According to LDA, TaTiCo6 (I4mm) (1 + 1 superlattice) has a density of states within about 0.4 eV of the Fermi level of 1.384 states/eV per atom, a spin polarisation near the Fermi level of -5.48 % and a largest spin moment on one atom of 0.249 μB.